| Crystal | System | Method | Remark | Height of Si above the clean surface's top atoms [Å] | Distance from Si to the nearest Mo [Å] | Bader charge of Si [e] |
|---|---|---|---|---|---|---|
| TS for inward diffusion of Si into the stepped Mo(321) surface | 1.8 Si atoms/nm², between its most stable site on the surface and that 2.15 to 4.3 Å deep | rev-vdW-DF2 | a whole plane shifted sideways, so it may depend on the slab's size; the saddle leads to a state with a displaced host atom | -4.82 | 2.19 | 0.00 |